BaLaAgCl6 (space group P3) / HSE / calculated least direct gap: 5.44 eV
gallium aluminum antimonide (GaAlSb$_2$) (space group Pmc2$_1$, #26) / HSE / calculated least direct gap: 1.13 eV
Ge$_2$SiO$_6$ (space group P$\bar{3}$1m, #162) / HSE / calculated least direct gap: 4.28 eV
NaMg$_2$Se$_2$Cl (space group Pmc2$_1$, #26), NSP calculation / r²SCAN / calculated least direct gap: 3.31 eV
CsMnAs (space group P4/nmm) / HSE / calculated least direct gap: 1.63 eV
MgHgSe2 (space group P-4m2) / HSE / calculated least direct gap: 1.51 eV
sodium lanthanum tantalum oxide (NaLaTa$_2$O$_7$) (space group I$\bar{4}$m2, #119) / r²SCAN / calculated least direct gap: 3.10 eV
RbZnPS$_4$ (space group I$\bar{4}$, #82) / HSE / calculated least direct gap: 3.98 eV